Computed values

C10H24Cl2GeP2 in C2/c, monoclinic by r²SCAN+rVV10 shifted to the HSE06 gap -> nb(589 nm) 1.79, RI at 589 nm (vibration direction 32° from a) 1.82, index of refraction at 589 nm for light polarized 56° from the c-axis 1.87
Cu5Cr2O10 in P-1, triclinic by r²SCAN+U -> net magnetic moment μ 0.18 μB per atom
W3CrB3 in Cmcm, orthorhombic by r2SCAN -> real part of the dielectric constant at a wavelength of 633 nm -6.2, ε″(633 nm) 20
C2H8AgN2O4Re in P-1 by r²SCAN+rVV10 -> C11 30.7 GPa, C12 19.2 GPa, C13 16.9 GPa, C22 43.9 GPa, C23 21.2 GPa, C33 36.3 GPa
Mg2AgZn3 in R-3m, rhombohedral by r2SCAN -> main component Vzz of the EFG tensor at Zn -3.00 ×10²¹ V/m², asymmetry parameter η of the Zn EFG tensor 0.02, magnitude of the Zn quadrupole coupling constant 8.85 MHz, highest pure quadrupole resonance frequency of zinc 2.65 MHz
BaMgIn in P4/nmm, tetragonal by r2SCAN -> average interband ε₂ between 800 and 2500 nm 19
MnPdAs6 in C2/m, monoclinic by r2SCAN -> Mn 3d contribution to N(EF) in states per eV per Mn atom 0.99, Pd 4d contribution to N(EF) in states per eV per Pd atom 0.28, As 4s contribution to N(EF) in states per eV per As atom 0.053, As 4p contribution to N(EF) in states per eV per As atom 0.25
Fr2EuH4 in I4/mmm, tetragonal by r²SCAN+rVV10 -> calculated min. direct gap 0.19 eV, calculated band gap in the presence of spin-orbit coupling 0.07 eV
Ca4Ni2RhC5 in C2/m, monoclinic by r2SCAN -> ⟨V_Bader⟩(Ca) 13.8 Å³, ⟨V_Bader⟩(Ni) 18.1 Å³, ⟨V_Bader⟩(Rh) 25.2 Å³, ⟨V_Bader⟩(C) 15.0 Å³
Nb4ZnC3 in P63/mmc by r2SCAN -> wavelength of the dip in reflectivity 670 nm, reflectance at the dip minimum 54 %
BaAl2Sn2 in Pnma, orthorhombic by r2SCAN -> Sn 5p orbital occupancy per atom 3.2, Sn 5p-band center vs. EF (occupied states) -2.79 eV
Ti2V4Fe3C3 in C2/c, monoclinic by r2SCAN -> plasma frequency 2.33 eV, rms Fermi velocity ⟨v_F²⟩^(1/2) 2.08 ×10⁵ m/s, figure of merit ρ0λ 20.2 ×10⁻¹⁶ Ω m², minimum plasma frequency 1.99 eV, Drude plasma energy (maximum over directions) 2.55 eV, ρλ along the most favorable axis 17.5 ×10⁻¹⁶ Ω m²
Cs2RbCoF6 in Immm, orthorhombic by r²SCAN+U -> F 2p orbital occupancy per atom 5.8, barycentre of the filled part of the F 2p band referenced to the valence band edge Ev -1.77 eV
BiSbAs2 in Pm by r²SCAN+rVV10 -> elastic shear modulus 25.9 GPa, Young's modulus of elasticity 65.1 GPa, Poisson's ratio ν 0.25, mass density 7.36 g/cc, modulus of hydrostatic compression 38.5 GPa, universal elastic anisotropy (AU) 2.8
Mg14InSn in P4/mmm, tetragonal by r2SCAN -> compression modulus 43 GPa
Rb2KSn2Cl7 in C2/m, monoclinic by HSE06 -> calculated min. direct gap 3.49 eV, calculated band gap in the presence of spin-orbit coupling 3.30 eV, calculated SOC-corrected minimum direct gap 3.35 eV
YNiGa in Pnma, orthorhombic by r2SCAN -> optical reflectivity R at 450 nm 45 %, optical reflectivity R at 550 nm 52 %, optical reflectivity R at 633 nm 57 %, optical reflectivity R at 650 nm 57 %
SrIr6In6 in Immm, orthorhombic by r2SCAN -> Ir 5d orbital occupancy per atom 8.1, Ir 5d-band center vs. EF (occupied states) -2.47 eV, In 5s orbital occupancy per atom 1.1, In 5s-band center vs. EF (occupied states) -6.11 eV, In 5p orbital occupancy per atom 2.1, In 5p-band center vs. EF (occupied states) -3.72 eV
Pt2CuIn in P4/mmm by r2SCAN -> electronic density of states at the Fermi level N(EF) 0.26 per eV per atom
CuAu-I ordered InGaAs2 in P-4m2 by r²SCAN+rVV10 -> electron effective mass in the ab plane 0.032 mₑ, electron effective mass along [001] 0.045 mₑ
MnP4O12 in P21, monoclinic by r²SCAN+U shifted to the HSE06 gap -> calculated blueshift of the absorption onset from the bandgap 0.45 eV, energy at which direct absorption first reaches 10 per micrometre 3.41 eV, 589 nm absorption coefficient due to k-conserving transitions 0.00 per μm, maximum theoretical PV efficiency for a 0.5-micrometer-thick absorber (direct absorption only) 4.5 %
Ca2Cu3ZnGa4 in P-4m2 by r2SCAN (remark: metallic, and in good metals electrons carry most of the heat) -> ratio of bulk to shear moduli (K/G) 2.49, vl 4.53 km/s, transverse sound velocity 2.32 km/s, average elastic wave velocity vm 2.59 km/s, Debye temperature 297 K, κph,min 0.75 W/(m K)
Zr3Ti2TaN6 in C2/m, monoclinic by r2SCAN -> Zr 4d orbital occupancy per atom 2.5, Zr 4d-band center vs. EF (occupied states) -4.45 eV, Ti 3d orbital occupancy per atom 2.5, Ti 3d-band center vs. EF (occupied states) -3.74 eV, Ta 5d orbital occupancy per atom 3.2, Ta 5d-band center vs. EF (occupied states) -4.70 eV
B3 BeSe by r2SCAN -> pressure coefficient of the band gap dE_g/dP -25.8 meV/GPa, calculated V(dE_g/dV) 2.05 eV, calculated V(∂Eg^dir/∂V) -7.91 eV, modulus of hydrostatic compression 79.7 GPa [expt.: bulk modulus 92.2 GPa]